DFT results

Bi₁₁Sb (Cm) was studied in r²SCAN+rVV10, where its 5p orbital population per Sb atom (occupied states) equals 3.2 and its normalized first moment of the occupied Sb 5p projected density of states about E_F equals -2.80 eV.
Within r2SCAN meta-GGA, La4RuGe (C2/c) is found to have a 4s orbital population per Ge atom (occupied states) of 1.4, a normalized first moment of the occupied Ge 4s projected density of states about E_F of -7.95 eV, a 4p orbital population per Ge atom (occupied states) of 2.9 and a normalized first moment of the occupied Ge 4p projected density of states about E_F of -1.79 eV.
Within r²SCAN+U, Tutton's salt Tl₂Fe(SO₄)₂·6H₂O is found to have a 6s orbital population per Tl atom (occupied states) of 2.0, a normalized first moment of the occupied Tl 6s projected density of states about the VBM of -4.00 eV, a 6p orbital population per Tl atom (occupied states) of 0.4, a normalized first moment of the occupied Tl 6p projected density of states about the VBM of -4.69 eV, a 3d orbital population per Fe atom (occupied states) of 6.2 and a normalized first moment of the occupied Fe 3d projected density of states about the VBM of -3.09 eV.
Within r2SCAN meta-GGA, ScCu₉In₂ (R3̄m) is found to have a 3d orbital population per Sc atom (occupied states) of 1.8, a normalized first moment of the occupied Sc 3d projected density of states about E_F of -2.25 eV, a 3d orbital population per Cu atom (occupied states) of 9.8, a normalized first moment of the occupied Cu 3d projected density of states about E_F of -3.16 eV, a 5s orbital population per In atom (occupied states) of 1.2 and a normalized first moment of the occupied In 5s projected density of states about E_F of -5.89 eV.
Within r²SCAN+rVV10, C₂₀H₁₃N₃OS (P1̄) is found to have a 2p orbital population per C atom (occupied states) of 2.7, a normalized first moment of the occupied C 2p projected density of states about the VBM of -5.24 eV, a 1s orbital population per H atom (occupied states) of 0.7, a normalized first moment of the occupied H 1s projected density of states about the VBM of -6.13 eV, a 2p orbital population per O atom (occupied states) of 4.2 and a normalized first moment of the occupied O 2p projected density of states about the VBM of -4.99 eV.
Within r²SCAN+rVV10, C₁₀H₁₈N₄O₃ (Cmcm) is found to have a 2p orbital population per C atom (occupied states) of 2.8, a normalized first moment of the occupied C 2p projected density of states about the VBM of -4.86 eV, a 1s orbital population per H atom (occupied states) of 0.6, a normalized first moment of the occupied H 1s projected density of states about the VBM of -5.12 eV, a 2p orbital population per O atom (occupied states) of 5.1 and a normalized first moment of the occupied O 2p projected density of states about the VBM of -3.25 eV.
Within r2SCAN meta-GGA, BaY₂AgAu₂In₃ (Amm2) is found to have a 5p orbital population per Ba atom (occupied states) of 5.9, a normalized first moment of the occupied Ba 5p projected density of states about E_F of -13.46 eV, a 4d orbital population per Y atom (occupied states) of 2.0, a normalized first moment of the occupied Y 4d projected density of states about E_F of -2.37 eV, a 4d orbital population per Ag atom (occupied states) of 9.7 and a normalized first moment of the occupied Ag 4d projected density of states about E_F of -5.40 eV.
Within r²SCAN+rVV10, GaGe₂Bi (I4̄2d) is found to have a 4p orbital population per Ge atom (occupied states) of 2.7, a normalized first moment of the occupied Ge 4p projected density of states about E_F of -3.21 eV, a 6s orbital population per Bi atom (occupied states) of 1.6, a normalized first moment of the occupied Bi 6s projected density of states about E_F of -11.56 eV, a 6p orbital population per Bi atom (occupied states) of 3.0 and a normalized first moment of the occupied Bi 6p projected density of states about E_F of -3.42 eV.
Within r2SCAN meta-GGA, La₂RhPt (Amm2) is found to have a 5d orbital population per La atom (occupied states) of 2.1, a normalized first moment of the occupied La 5d projected density of states about E_F of -2.53 eV, a 4f orbital population per La atom (occupied states) of 0.2, a normalized first moment of the occupied La 4f projected density of states about E_F of -2.19 eV, a 4d orbital population per Rh atom (occupied states) of 8.4 and a normalized first moment of the occupied Rh 4d projected density of states about E_F of -2.16 eV.
Sr(NH₃)₂Cl₂ (C2/m) was studied in r²SCAN+rVV10, where its 2p orbital population per N atom (occupied states) equals 4.4, its normalized first moment of the occupied N 2p projected density of states about the VBM equals -3.50 eV, its 1s orbital population per H atom (occupied states) equals 0.5, its normalized first moment of the occupied H 1s projected density of states about the VBM equals -5.20 eV, its 3p orbital population per Cl atom (occupied states) equals 5.8 and its normalized first moment of the occupied Cl 3p projected density of states about the VBM equals -0.78 eV.
Within r2SCAN meta-GGA, Zr₂Ti₃Cu₂ (R3m) is found to have a 4d orbital population per Zr atom (occupied states) of 3.3, a normalized first moment of the occupied Zr 4d projected density of states about E_F of -1.84 eV, a 3d orbital population per Ti atom (occupied states) of 2.9, a normalized first moment of the occupied Ti 3d projected density of states about E_F of -1.38 eV, a 3d orbital population per Cu atom (occupied states) of 9.6 and a normalized first moment of the occupied Cu 3d projected density of states about E_F of -3.44 eV.
Within r2SCAN meta-GGA, Ta₂MnFeIr₂Zn₂ (P4̄m2) is found to have a 5d orbital population per Ta atom (occupied states) of 4.2, a normalized first moment of the occupied Ta 5d projected density of states about E_F of -3.00 eV, a 3d orbital population per Mn atom (occupied states) of 5.7, a normalized first moment of the occupied Mn 3d projected density of states about E_F of -3.00 eV, a 3d orbital population per Fe atom (occupied states) of 6.9 and a normalized first moment of the occupied Fe 3d projected density of states about E_F of -2.07 eV.
Within r2SCAN meta-GGA, Bi₃O₂(PO₄)₂ (P1̄) is found to have a 2p orbital population per O atom (occupied states) of 5.0 and a normalized first moment of the occupied O 2p projected density of states about the VBM of -2.79 eV.
Within r²SCAN+rVV10, C₁₀H₁₂I₄N₂Pb (P2₁/c) is found to have a 2p orbital population per N atom (occupied states) of 3.9, a normalized first moment of the occupied N 2p projected density of states about the VBM of -9.03 eV, a 1s orbital population per H atom (occupied states) of 0.6, a normalized first moment of the occupied H 1s projected density of states about the VBM of -7.29 eV, a 6s orbital population per Pb atom (occupied states) of 2.0 and a normalized first moment of the occupied Pb 6s projected density of states about the VBM of -7.05 eV.
Within r²SCAN+rVV10, Cs₂TcCl₅F (I4mm) is found to have a 2p orbital population per F atom (occupied states) of 5.6 and a normalized first moment of the occupied F 2p projected density of states about the VBM of -3.58 eV.
Within r2SCAN meta-GGA, C15 LaRh2 (Fd-3m) is found to have a 5d orbital population per La atom (occupied states) of 2.2, a normalized first moment of the occupied La 5d projected density of states about E_F of -2.63 eV, a 4f orbital population per La atom (occupied states) of 0.2, a normalized first moment of the occupied La 4f projected density of states about E_F of -1.80 eV, a 4d orbital population per Rh atom (occupied states) of 8.3 and a normalized first moment of the occupied Rh 4d projected density of states about E_F of -2.32 eV.
MnFeCo₆ (Amm2) was studied in r2SCAN meta-GGA, where its 3d orbital population per Mn atom (occupied states) equals 5.8, its normalized first moment of the occupied Mn 3d projected density of states about E_F equals -2.46 eV, its 3d orbital population per Fe atom (occupied states) equals 6.7, its normalized first moment of the occupied Fe 3d projected density of states about E_F equals -3.29 eV, its 3d orbital population per Co atom (occupied states) equals 7.7 and its normalized first moment of the occupied Co 3d projected density of states about E_F equals -3.09 eV.
TlIn5Cl6 (C2/m) was studied in r²SCAN+rVV10, where its 6s orbital population per Tl atom (occupied states) equals 1.9, its normalized first moment of the occupied Tl 6s projected density of states about the VBM equals -5.11 eV, its 6p orbital population per Tl atom (occupied states) equals 0.8, its 5s orbital population per In atom (occupied states) equals 1.8, its normalized first moment of the occupied In 5s projected density of states about the VBM equals -2.91 eV and its 5p orbital population per In atom (occupied states) equals 0.9.
Sc₆CoAg₂ (Amm2) was studied in r2SCAN meta-GGA, where its 3d orbital population per Sc atom (occupied states) equals 1.9, its normalized first moment of the occupied Sc 3d projected density of states about E_F equals -1.27 eV, its 3d orbital population per Co atom (occupied states) equals 8.0, its normalized first moment of the occupied Co 3d projected density of states about E_F equals -1.89 eV, its 4d orbital population per Ag atom (occupied states) equals 9.7 and its normalized first moment of the occupied Ag 4d projected density of states about E_F equals -5.30 eV.
Within r²SCAN+rVV10, Na₂Mg(SO₄)₂·16H₂O (P1̄) is found to have a 1s orbital population per H atom (occupied states) of 0.4, a normalized first moment of the occupied H 1s projected density of states about the VBM of -6.10 eV, a 3p orbital population per S atom (occupied states) of 1.2, a normalized first moment of the occupied S 3p projected density of states about the VBM of -5.60 eV, a 2p orbital population per O atom (occupied states) of 5.0 and a normalized first moment of the occupied O 2p projected density of states about the VBM of -2.71 eV.
Ca₂Pd₃SnGe₄ (P4̄m2) was studied in r2SCAN meta-GGA, where its 4s orbital population per Ge atom (occupied states) equals 1.5, its normalized first moment of the occupied Ge 4s projected density of states about E_F equals -8.63 eV, its 4p orbital population per Ge atom (occupied states) equals 3.0 and its normalized first moment of the occupied Ge 4p projected density of states about E_F equals -3.21 eV.
Within r2SCAN meta-GGA, LTO La₂CuO₄ is found to have a 2p orbital population per O atom (occupied states) of 4.9 and a normalized first moment of the occupied O 2p projected density of states about the VBM of -3.13 eV.
SrPdZrTe₃ (P2₁/m) was studied in r²SCAN+rVV10, where its 5p orbital population per Te atom (occupied states) equals 4.7 and its normalized first moment of the occupied Te 5p projected density of states about E_F equals -3.36 eV.
Cr₃Mn₃Ni₁₆Si₇ (R3m) was studied in r2SCAN meta-GGA, where its 3d orbital population per Cr atom (occupied states) equals 5.0, its normalized first moment of the occupied Cr 3d projected density of states about E_F equals -1.97 eV, its 3d orbital population per Mn atom (occupied states) equals 5.5, its normalized first moment of the occupied Mn 3d projected density of states about E_F equals -3.25 eV, its 3d orbital population per Ni atom (occupied states) equals 8.9 and its normalized first moment of the occupied Ni 3d projected density of states about E_F equals -2.37 eV.